When monoclinic Au4Tl2KRbTe4 [C2/m, monoclinic] is calculated with r2SCAN, the ρ is 8.050 g/cm³, the average nearest-neighbor distance ⟨dNN⟩ is 3.016 Å, the a-axis lattice constant is 21.27 Å, the lattice parameter b is 4.718 Å, the lattice constant c is 8.145 Å and the conventional unit cell angle β is 112.4 °.

We ran PBEsol on Na4ZnAs2 [R-3m] and found that its calculated direct band gap is 0.676 eV.

When cubic strontium fluoride [Fm-3m, cubic] (under +4.5% shear between [001] and [110]) is calculated with HSE06, the calculated electronic band gap is 8.99 eV.

When trigonal Zn3HgCd2Te6 [P3m1, trigonal] is calculated with r2SCAN, the ρ is 6.024 g/cm³, the average nearest-neighbor distance ⟨dNN⟩ is 2.707 Å, the a-axis lattice constant is 4.472 Å, the lattice constant c is 22.08 Å and the mean bond length between the Te site and its 4 nearest neighbours is 2.748 Å.